Crystal & Space group & System & Theory & Remark & E_vac − E_VBM [eV] \\
\hline
GeSiO4 & Cmmm & (100) surface, 6.1 Å film & LDA & - & 8.47 \\
MoPtSe6Sn & R3, rhombohedral & sheet, 2 monolayers & HSEsol & doubtful: the cells may differ in a second way, such as a distortion that only some of them made, so their differences needn't come from the stated change & 5.78 \\
diamond cubic Si & Fd-3m, cubic & (0 0 1) surface, H-terminated 4.1 Å slab & PBE & - & 5.66 \\
In3GaSe4 & - & sheet & PBE+D3(BJ) & doubtful & 5.98 \\
HgZnSSe & R3m & (11-20) surface, 6.1 Å film & HSE06@PBE & - & 6.28 \\
Ga3AlN4 & Cm & (010) surface, 6.4 Å film & r²SCAN & - & 6.15 \\
alpha-NaS & P-62m & (10-10) surface, 4.4 Å film & PBE & - & 3.33 \\
AsSSe2Tl3 & Cm, monoclinic & (0 1 0) surface, 4.8 Å thick film & PBEsol & - & 4.55 \\